{"formula": "OII-titania", "xc": "DD-RSH-CAM", "calculated band gap [eV]": 3.55, "experiment": "TiO2 (TiO2(B)): band gap = 3.0 eV (n-type)"}
{"formula": "Zr2ZnIn3", "sg": "Cmmm, orthorhombic", "xc": "r2SCAN+rVV10", "calculated band gap [eV]": 0.00}